[r²SCAN] La2CoGe2 [C2/m]: average nearest-neighbor distance around Ge (CN = 2) = 2.494 Å